According to r2SCAN, interstitial H near the interface of HfSiO4 on Si(001) (4.1 Å into the amorphous HfSiO4 from interface 2, the lower (001) face of Si against HfSiO4, bonded to 1 O at charge +1, bonded to 1 Hf + 1 Si at charge -1) (remark: one site in one model; shallow levels aren't counted; includes a wider rearrangement of the stack) has a q for all E$_{F}$ within the Si band gap of 1 e.
At the r2SCAN level, O interstitial near the Si(110) interface with SiO$_{2}$ (3.2 Å into the amorphous SiO2 from interface 1, bonded to 2 Si at charge 0, bonded to 1 H + 1 Si at charge -2) (remark: one site in one model; shallow levels aren't counted) shows a q for all E$_{F}$ within the Si band gap of 0.00 e.
According to TASK, a near-interfacial V_Si center in an Al$_{2}$O$_{3}$-on-Si(001) stack (0.2 Å into the Si from interface 1, the upper (001) face of Si against Al2O3, at a site bonded to 2 O + 2 Si) (remark: one site in one model; shallow levels aren't counted; includes a wider rearrangement of the stack; its rebonding leaves an atom further out short of a bond) has a q for all E$_{F}$ within the Si band gap of 0.00 e.
According to r2SCAN, Si on Hf's site near the interface of Hf0.5Zr0.5O2/SiO2 on Si(001) (0.9 Å deep in amorphous Hf$_{0.5}$Zr$_{0.5}$O$_{2}$ from its first interface with SiO$_{2}$, interface 2, site bonded to 6 O) (remark: one site in one model; shallow levels aren't counted) has a q for all E$_{F}$ within the Si band gap of 0.00 e.
At the r2SCAN level, a Si dangling bond (backed by three Si) with Sb in place of the Si near the interface of HfO2 on Si(001) (0.6 Å into the Si from interface 1, the upper (001) face of Si against HfO2) (remark: one site in one model; shallow levels aren't counted) shows a q for all E$_{F}$ within the Si band gap of 0.00 e.